Simulation summary

[AMSET without the carriers' screening of phonons (r2SCAN's bands fitted to HSE06's, with spin-orbit coupling)] CsAl(SeO4)2 (P-3): n-type carrier mobility at 600 K computed with AMSET = 4 cm² V⁻¹ s⁻¹, AMSET power factor at 600 K and optimal electron doping = 1.1 μW/(cm K²), S (AMSET, ne = 10¹⁹ cm⁻³, T = 600 K) = -308 uV/K, ZT at optimal n-type doping (T = 600 K, assumed κL) = 0.06, AMSET electron mobility along the second-best axis at 600 K = 5 cm² V⁻¹ s⁻¹, polar optical phonon scattering rate of electrons in the pure crystal at 600 K = 613.9 per ps
[AMSET without the carriers' screening of phonons (r2SCAN's bands fitted to HSE06's, with spin-orbit coupling)] CuAlSeS (I212121): n-type carrier mobility at 600 K computed with AMSET = 117 cm² V⁻¹ s⁻¹, AMSET power factor at 600 K and optimal electron doping = 8.3 μW/(cm K²), S (AMSET, ne = 10¹⁹ cm⁻³, T = 600 K) = -222 uV/K, ZT at optimal n-type doping (T = 600 K, assumed κL) = 0.31, AMSET electron mobility along the second-best axis at 600 K = 117 cm² V⁻¹ s⁻¹, polar optical phonon scattering rate of electrons in the pure crystal at 600 K = 53.3 per ps
[AMSET without the carriers' screening of phonons (r2SCAN's bands fitted to HSE06's, with spin-orbit coupling)] Zn2TeS (Cm, #8): n-type carrier mobility at 600 K computed with AMSET = 124 cm² V⁻¹ s⁻¹, AMSET power factor at 600 K and optimal electron doping = 4.5 μW/(cm K²), S (AMSET, ne = 10¹⁹ cm⁻³, T = 600 K) = -171 uV/K, ZT at optimal n-type doping (T = 600 K, assumed κL) = 0.22, AMSET electron mobility along the second-best axis at 600 K = 124 cm² V⁻¹ s⁻¹, polar optical phonon scattering rate of electrons in the pure crystal at 600 K = 75.6 per ps
[AMSET without the carriers' screening of phonons (r2SCAN's bands fitted to HSE06's, with spin-orbit coupling)] Tl2Cu2ZrTe4 (C222, #21): n-type carrier mobility at 600 K computed with AMSET = 13 cm² V⁻¹ s⁻¹, AMSET power factor at 600 K and optimal electron doping = 6.2 μW/(cm K²), S (AMSET, ne = 10¹⁹ cm⁻³, T = 600 K) = -351 uV/K, ZT at optimal n-type doping (T = 600 K, assumed κL) = 0.28, AMSET electron mobility along the second-best axis at 600 K = 12 cm² V⁻¹ s⁻¹, polar optical phonon scattering rate of electrons in the pure crystal at 600 K = 264.0 per ps
[AMSET without the carriers' screening of phonons (r2SCAN's bands fitted to HSE06's, with spin-orbit coupling)] HgCd7Te8 (F-43m): n-type carrier mobility at 600 K computed with AMSET = 262 cm² V⁻¹ s⁻¹, AMSET power factor at 600 K and optimal electron doping = 4.0 μW/(cm K²), S (AMSET, ne = 10¹⁹ cm⁻³, T = 600 K) = -117 uV/K, ZT at optimal n-type doping (T = 600 K, assumed κL) = 0.21, AMSET electron mobility along the second-best axis at 600 K = 262 cm² V⁻¹ s⁻¹, polar optical phonon scattering rate of electrons in the pure crystal at 600 K = 61.6 per ps
[AMSET without the carriers' screening of phonons (r2SCAN's bands fitted to HSE06's, with spin-orbit coupling)] Ca3Al2P4 (C2/c, #15): n-type carrier mobility at 600 K computed with AMSET = 10 cm² V⁻¹ s⁻¹, AMSET power factor at 600 K and optimal electron doping = 6.5 μW/(cm K²), S (AMSET, ne = 10¹⁹ cm⁻³, T = 600 K) = -371 uV/K, ZT at optimal n-type doping (T = 600 K, assumed κL) = 0.26, AMSET electron mobility along the second-best axis at 600 K = 8 cm² V⁻¹ s⁻¹, polar optical phonon scattering rate of electrons in the pure crystal at 600 K = 207.1 per ps
[AMSET without the carriers' screening of phonons (r2SCAN's bands fitted to HSE06's, with spin-orbit coupling)] Ca3SnSe4 (P4/mmm): n-type carrier mobility at 600 K computed with AMSET = 45 cm² V⁻¹ s⁻¹, AMSET power factor at 600 K and optimal electron doping = 6.2 μW/(cm K²), S (AMSET, ne = 10¹⁹ cm⁻³, T = 600 K) = -265 uV/K, ZT at optimal n-type doping (T = 600 K, assumed κL) = 0.31, AMSET electron mobility along the second-best axis at 600 K = 67 cm² V⁻¹ s⁻¹, polar optical phonon scattering rate of electrons in the pure crystal at 600 K = 234.0 per ps
[AMSET without the carriers' screening of phonons (r2SCAN's bands fitted to HSE06's, with spin-orbit coupling)] BiGa2S4 (P4/nnc, #126): n-type carrier mobility at 600 K computed with AMSET = 1 cm² V⁻¹ s⁻¹, AMSET power factor at 600 K and optimal electron doping = 1.1 μW/(cm K²), S (AMSET, ne = 10¹⁹ cm⁻³, T = 600 K) = -480 uV/K, ZT at optimal n-type doping (T = 600 K, assumed κL) = 0.07, AMSET electron mobility along the second-best axis at 600 K = 1 cm² V⁻¹ s⁻¹, polar optical phonon scattering rate of electrons in the pure crystal at 600 K = 401.3 per ps
[AMSET without the carriers' screening of phonons (r2SCAN's bands fitted to HSE06's, with spin-orbit coupling)] Rb2SeS2 (Cmc2_1, #36): n-type carrier mobility at 600 K computed with AMSET = 7 cm² V⁻¹ s⁻¹, AMSET power factor at 600 K and optimal electron doping = 4.1 μW/(cm K²), S (AMSET, ne = 10¹⁹ cm⁻³, T = 600 K) = -386 uV/K, ZT at optimal n-type doping (T = 600 K, assumed κL) = 0.21, AMSET electron mobility along the second-best axis at 600 K = 7 cm² V⁻¹ s⁻¹, polar optical phonon scattering rate of electrons in the pure crystal at 600 K = 407.4 per ps
[AMSET without the carriers' screening of phonons (r2SCAN's bands fitted to HSE06's, with spin-orbit coupling)] InSiTe3 (P-31m): n-type carrier mobility at 600 K computed with AMSET = 43 cm² V⁻¹ s⁻¹, S (AMSET, ne = 10¹⁹ cm⁻³, T = 600 K) = -370 uV/K, AMSET electron mobility along the second-best axis at 600 K = 41 cm² V⁻¹ s⁻¹, polar optical phonon scattering rate of electrons in the pure crystal at 600 K = 97.5 per ps, POP share of the total electron scattering rate at 600 K (pure crystal) = 96 %, σ (AMSET, ne = 10¹⁹ cm⁻³, T = 600 K) = 63 S/cm
[AMSET without the carriers' screening of phonons (r2SCAN's bands fitted to HSE06's, with spin-orbit coupling)] Mg2TeSe (R3m, #160): n-type carrier mobility at 600 K computed with AMSET = 63 cm² V⁻¹ s⁻¹, AMSET power factor at 600 K and optimal electron doping = 3.3 μW/(cm K²), S (AMSET, ne = 10¹⁹ cm⁻³, T = 600 K) = -199 uV/K, ZT at optimal n-type doping (T = 600 K, assumed κL) = 0.17, AMSET electron mobility along the second-best axis at 600 K = 63 cm² V⁻¹ s⁻¹, polar optical phonon scattering rate of electrons in the pure crystal at 600 K = 118.2 per ps
[AMSET without the carriers' screening of phonons (r2SCAN's bands fitted to HSE06's, with spin-orbit coupling)] Ag2SiSe3 (Cmc2_1, #36): n-type carrier mobility at 600 K computed with AMSET = 112 cm² V⁻¹ s⁻¹, S (AMSET, ne = 10¹⁹ cm⁻³, T = 600 K) = -177 uV/K, AMSET electron mobility along the second-best axis at 600 K = 98 cm² V⁻¹ s⁻¹, polar optical phonon scattering rate of electrons in the pure crystal at 600 K = 78.6 per ps, POP share of the total electron scattering rate at 600 K (pure crystal) = 93 %, thermoelectric power factor (PF) anisotropy ratio, best/worst axis, with electron doping optimised for the best axis (AMSET, T = 600 K) = 1.9
[AMSET without the carriers' screening of phonons (r2SCAN's bands fitted to HSE06's, with spin-orbit coupling)] Y3Au3Sb4 (I-43d): n-type carrier mobility at 600 K computed with AMSET = 151 cm² V⁻¹ s⁻¹, AMSET power factor at 600 K and optimal electron doping = 65.2 μW/(cm K²), S (AMSET, ne = 10¹⁹ cm⁻³, T = 600 K) = -337 uV/K, ZT at optimal n-type doping (T = 600 K, assumed κL) = 1.26, AMSET electron mobility along the second-best axis at 600 K = 151 cm² V⁻¹ s⁻¹, polar optical phonon scattering rate of electrons in the pure crystal at 600 K = 31.9 per ps
[AMSET without the carriers' screening of phonons (r2SCAN's bands fitted to HSE06's, with spin-orbit coupling)] Mg2HgS3 (Cmc21), temperature: 600, bands: hse06, carriers: electrons, doping: 19: n-type carrier mobility at 600 K computed with AMSET = 28 cm² V⁻¹ s⁻¹, AMSET electron mobility along the second-best axis at 600 K = 29 cm² V⁻¹ s⁻¹, POP share of the total electron scattering rate at 600 K (pure crystal) = 96 %, polar optical phonon scattering rate of electrons in the pure crystal at 600 K = 203.2 per ps, AMSET-calculated mobility at 600 K for an electron concentration of 10¹⁹ cm⁻³ = 24 cm² V⁻¹ s⁻¹, σ (AMSET, ne = 10¹⁹ cm⁻³, T = 600 K) = 39 S/cm
[AMSET without the carriers' screening of phonons (r2SCAN's bands fitted to HSE06's, with spin-orbit coupling)] BaHfN2 (P4/nmm, #129): n-type carrier mobility at 600 K computed with AMSET = 21 cm² V⁻¹ s⁻¹, AMSET power factor at 600 K and optimal electron doping = 5.4 μW/(cm K²), S (AMSET, ne = 10¹⁹ cm⁻³, T = 600 K) = -313 uV/K, ZT at optimal n-type doping (T = 600 K, assumed κL) = 0.26, AMSET electron mobility along the second-best axis at 600 K = 31 cm² V⁻¹ s⁻¹, polar optical phonon scattering rate of electrons in the pure crystal at 600 K = 235.7 per ps
[AMSET without the carriers' screening of phonons (r2SCAN's bands fitted to HSE06's, with spin-orbit coupling)] Mg2SeS (P-4m2, #115): n-type carrier mobility at 600 K computed with AMSET = 43 cm² V⁻¹ s⁻¹, AMSET power factor at 600 K and optimal electron doping = 2.8 μW/(cm K²), S (AMSET, ne = 10¹⁹ cm⁻³, T = 600 K) = -214 uV/K, ZT at optimal n-type doping (T = 600 K, assumed κL) = 0.14, AMSET electron mobility along the second-best axis at 600 K = 42 cm² V⁻¹ s⁻¹, polar optical phonon scattering rate of electrons in the pure crystal at 600 K = 140.8 per ps